Compound & Symmetry & Case & Method & Result \\
\hline
LiSi3P3 & Pmc21 & - & HSE06 & calculated smallest direct band-gap energy Eg,dir 1.60 eV \\
TiGe & Pnma & (001) surface & PBEsol & γ_surf 1.50 J/m2 \\
Co3ZnB2 & C2/m & (001) surface & r2SCAN & γ_surf 1.78 J/m2 \\
LiVSi2O6 & C2/c & - & r2SCAN+U+rVV10 & largest local moment 1.49 Bohr magnetons; Js 0.00 T; energy of the lowest non-ferromagnetic order relative to the ferromagnetic state -18 meV per magnetic atom \\
LaVGe3 & P63/mmc & (10-10) surface & PBEsol & work function Φ 3.91 eV \\
Al2CTe & I-42d & - & r2SCAN & theoretical density 4.31 g cm⁻³; formation energy with respect to competing phases 103 meV atom⁻¹; crystal binding energy relative to isolated atoms 4.53 eV/atom \\
Pb2O3 & P21/c & - & G0W0@r2SCAN (with r2SCAN's spin-orbit coupling added) & calculated minimum direct band gap (G0W0+SOC) 2.31 eV; smallest vertical gap minus band gap by single-shot GW including spin-orbit effects 0.09 eV \\
Mg2Nb2O7 & P21/c & - & r2SCAN & volume 11.3 Å³/atom \\
NbSi & Pnma & - & r2SCAN & heat of formation -0.59 eV/atom \\
O'3-NaNiO2 & - & - & r2SCAN+U & elastic shear modulus 80.6 GPa; E-modulus 199 GPa \\
NaCaAsO4 & Pnma & - & r2SCAN & heat of formation -2.30 eV/atom \\
In2AlN3 & Cmc21 & - & HSE06 & calculated smallest direct band-gap energy Eg,dir 2.06 eV; calculated band gap in the presence of spin-orbit coupling 2.06 eV \\